- D1a WNi$_{4}$, -3% (110) biaxial strain: AM05 density of states within about 0.2 eV of the Fermi level 0.856 states/eV per atom